First-principles data

Crystal; Symmetry; Case; Functional; Remark; Result
cubic Cr4TiHf; F-43m, No. 216; neutral Hf-on-Cr antisite (HfCr), 24-atom cell; MS-PBEl; -; density of states within about 0.4 eV of the Fermi level 0.777 states/eV per atom
Ag5Al3; C2/m; -; r²SCAN+SOC; -; density of states within about 0.4 eV of the Fermi level 0.234 states/eV per atom
cubic Ti3Te; Pm-3n, No. 223; -; HSE06; -; density of states within about 0.4 eV of the Fermi level 1.063 states/eV per atom
MgNiAu6; P4/mmm; Al substituting for Mg, 1 in 4; r2SCAN; -; density of states within about 0.4 eV of the Fermi level 0.443 states/eV per atom
Mg2Y3Al; P-3m1; Au substituting for Mg, 1 in 12; optB88-vdW; -; density of states within about 0.4 eV of the Fermi level 0.871 states/eV per atom
cubic Cu2Ti3O; P4_132, No. 213; neutral O interstitial (O_i), 24-atom cell; HSE06; -; density of states within about 0.4 eV of the Fermi level 0.604 states/eV per atom
tetragonal Pt6YMg; P4/mmm, No. 123; neutral Pt-on-Y antisite (PtY), 32-atom cell; r2SCAN; -; density of states within about 0.4 eV of the Fermi level 0.780 states/eV per atom
1T-TaSe2; P-3m1, No. 164; -; HSE12s; -; density of states within about 0.4 eV of the Fermi level 0.411 states/eV per atom
tetragonal ZrCo2Si2; I4/mmm, No. 139; Zn-on-Co substitution (ZnCo), 1 in 10; HSE06; -; density of states within about 0.4 eV of the Fermi level 0.328 states/eV per atom
Cu2Sn; P4/nmm; Bi substituting for Sn, 1 in 8; LDA; -; density of states within about 0.4 eV of the Fermi level 0.315 states/eV per atom
V2Te; P4/nmm; Se substituting for Te, 1 in 8; r2SCAN; -; density of states within about 0.4 eV of the Fermi level 0.771 states/eV per atom
trigonal Pt2Si; P31m, No. 157; Au-on-Pt substitution (AuPt) (11-fold site), 1 in 18; mBEEF; -; density of states within about 0.4 eV of the Fermi level 0.133 states/eV per atom
CaMgCu; P31m; -; PBEsol; -; density of states within about 0.4 eV of the Fermi level 0.607 states/eV per atom
MoRu4Al3; I4/mmm; Ir substituting for Ru, 1 in 16; r2SCAN; doubtful; density of states within about 0.4 eV of the Fermi level 0.347 states/eV per atom
InSb-IV; Cmcm; -; PBEsol; -; density of states within about 0.4 eV of the Fermi level 0.395 states/eV per atom
tetragonal RhTa5; P4/mmm, No. 123; Nb-on-Ta substitution (NbTa) (site 2 of 3), 1 in 20; r²SCAN+rVV10; -; density of states within about 0.4 eV of the Fermi level 0.778 states/eV per atom
Ni2H; P-3m1; neutral C interstitial, 27-atom cell; PBEsol; -; "density of states within about 0.4 eV of the Fermi level 1.032 states/eV per atom; net spin moment of the cell 0.000 μB; largest spin moment on one atom 0.000 μB"
monoclinic V2Ti3ZrSi6; Pm, No. 6; neutral Zr-on-Ti antisite (Zr_Ti) (next to 8 Si, 2 Ti and 2 Zr), 24-atom cell; r²SCAN+SOC; -; density of states within about 0.4 eV of the Fermi level 0.586 states/eV per atom
cubic SnPt7; Fm-3m, No. 225; In-on-Sn substitution (InSn), 1 in 4; r²SCAN+SOC; -; density of states within about 0.4 eV of the Fermi level 0.926 states/eV per atom
cubic InRhGd4; F-43m, No. 216; neutral vacancy on the Rh sublattice (VRh), 24-atom cell; PBEsol; -; "density of states within about 0.4 eV of the Fermi level 1.871 states/eV per atom; spin polarisation near the Fermi level -43.44 %; net spin moment of the cell 116.7 μB; largest spin moment on one atom 7.241 μB"
monoclinic AlIn2As2Sb; C2/m, No. 12; -; vdW-DF2; -; density of states within about 0.4 eV of the Fermi level 0.455 states/eV per atom
tetragonal Rh16ReNb15; I4/mmm, No. 139; -; HSE06; -; density of states within about 0.4 eV of the Fermi level 0.615 states/eV per atom
hexagonal ZnSrSi; P6_3/mmc, No. 194; neutral interstitial C (C_i), 24-atom cell; HSEsol; doubtful: the average over energy may be far from the value at the Fermi level itself, and can even change the other way; density of states within about 0.4 eV of the Fermi level 0.212 states/eV per atom
orthorhombic Sn4IrNi3La2; C222, No. 21; -; PBEsol; -; density of states within about 0.4 eV of the Fermi level 0.654 states/eV per atom
monoclinic InMg5; C2/m, No. 12; Al-on-Mg substitution (AlMg) (site 3 of 3), 1 in 45; r²SCAN+D3(BJ)-ATM; -; density of states within about 0.4 eV of the Fermi level 0.359 states/eV per atom
trigonal VMo2TiS8; P3m1, No. 156; Sc-on-Mo substitution (Sc_Mo) (site 1 of 2), 1 in 6; HSE06+D3(BJ); -; "density of states within about 0.4 eV of the Fermi level 0.133 states/eV per atom; spin polarisation near the Fermi level 15.69 %; net spin moment of the cell 2.725 μB; largest spin moment on one atom 1.127 μB"
hexagonal Ti4C3Sb; P6_3/mmc, No. 194; P-on-C substitution (PC) (site 1 of 2), 5.56% P; PBEsol; -; density of states within about 0.4 eV of the Fermi level 0.431 states/eV per atom
FeCo3Al2; P4/mmm; neutral Fe vacancy, 24-atom cell; HSE06; -; "density of states within about 0.4 eV of the Fermi level 0.291 states/eV per atom; spin polarisation near the Fermi level -27.46 %; net spin moment of the cell 18.97 μB; largest spin moment on one atom 3.213 μB"
CaAuF4; I4/mcm; -; HSE03; doubtful: the average over energy may be far from the value at the Fermi level itself, and can even change the other way; density of states within about 0.4 eV of the Fermi level 0.425 states/eV per atom
hexagonal IrB3; P6_3/mmc, No. 194; neutral vacancy on the B sublattice (VB) (4-fold site), 32-atom cell; LDA; -; density of states within about 0.4 eV of the Fermi level 0.447 states/eV per atom
hexagonal SnAlMn4C2; P-6m2, No. 187; neutral vacancy on the C sublattice (VC), 32-atom cell; PBEsol; not the ground state; "density of states within about 0.4 eV of the Fermi level 0.760 states/eV per atom; spin polarisation near the Fermi level -5.94 %; net spin moment of the cell 29.83 μB; largest spin moment on one atom 2.140 μB"
monoclinic Sn2TaZrS8; P2/m, No. 10; -; LDA; -; density of states within about 0.4 eV of the Fermi level 0.255 states/eV per atom